1. Nb$_5$Sn$_2$V (space group P$\bar{4}$m2), +0.8% biaxial strain parallel to (100): PBEsol V/N 18 Å3/atom
2. As$_4$CdGa$_2$Ge (space group I$\bar{4}$2m): HSE06 V/N 24 Å3/atom
3. Lu$_3$NbO$_7$ (space group Cmcm): MACE-MPA-0 (machine-learned potential) enthalpy of formation -3.5 eV atom⁻¹
4. Mg3Cu3Bi4 (space group P-43m): r²SCAN (remark: doubtful) mean density of states in a window of roughly ±0.2 eV centred on E$_F$ 0.374 states/eV per atom
5. ordered Mg$_{0.4}$Cd$_{0.4}$Zn$_{0.2}$S (space group Cm): PBEsol effective mass of electrons 0.19 m0
6. B2 BrCs, -2.4% biaxial strain parallel to (110): HSE06 V/N 40 Å3/atom
7. Ca3MgO12 (space group C2): r²SCAN V/N 11 Å3/atom
8. Pb$_4$S$_2$Se$_3$Sn (space group R$\bar{3}$m): r²SCAN a-axis length 4.289 Å, length of lattice vector c 52.54 Å, crystallographic density D$_x$ 7.432 g cm⁻³, average nearest-neighbor distance ⟨d$_{NN}$⟩ 3.010 Å